How well do first-principles methods describe uvarovite garnet Ca3Cr2Si3O12?

Longitudinal speed of sound. In the lab it is 8.6 km/s (uvarovite (garnet)). Calculations give 8.67 km/s with r²SCAN+U.

C11. In the lab it is 304 GPa (uvarovite, garnet, single crystal, 298 K). Calculations give 318 GPa with r²SCAN+D3, 274 GPa with PBE, 320 GPa with r²SCANh, 325 GPa with HSE06+D3, 316 GPa with r²SCAN+D4, 258 GPa with revPBE, 331 GPa with r²SCAN0, 294 GPa with vdW-DF-cx, 310 GPa with PBE0, 305 GPa with MS2, 319 GPa with LDA, 314 GPa with LAK, 311 GPa with r2SCAN and 309 GPa with HSE06.